We ran r2SCAN on an O atom (bonded to 3 In and 1 Zn; 3.43 Å from the defect) at an O vacancy holding one H (charge +1; as H on metal; the missing O was bonded to 1 In and 3 Zn; nearest metals Zn at 1.9 Å, Zn at 2.3 Å, In at 2.6 Å, Zn at 2.9 Å and Ga at 3.2 Å) in melt-quenched amorphous InGaZnO$_{4}$ (quench rate 270 K/ps) (remark: not checked against measurements; a learned potential made the glass; includes a lasting rearrangement of the glass; without the cell's charged background, about 0.2 eV higher per unit of positive charge; with the core hole its sign may differ) and found that its initial-state O 1s core-level shift (CLS) from the mean O binding energy in the defect-free film is 0.24 eV and its O 1s binding energy shift without final-state effects, relative to the same atom in the absence of the defect is 0.18 eV.